Simulation summary

At the r2SCAN+rVV10 level, CH4 on α-quartz SiO2(0001) with a surface F density of 9.7 nm⁻² (adsorbed without dissociation, 0.70/nm²) shows a shortest nonbonded distance from H of the adsorbed species to F of the substrate surface of 2.56 Å and a largest-magnitude change in C-H bond length on adsorption (signed) of 0.001 Å.